compound	system	theory	remark	unrelaxed removal energy of neutral HCl (all atoms fixed) [eV]
rearranged form of amorphous SiO2 with OH, then modified (added HCl: 0.7 per nm²)	recoil ejection of HCl from the surface, kick along the outward normal to the group HCl as a whole, which has no covalent bonds to the surface and whose Cl lies 0.22 Å below the highest atom, 1.45 nm² cell at 0 K	HSE06 on r2SCAN geometries	not checked against measurements; a learned potential made the glass	0.43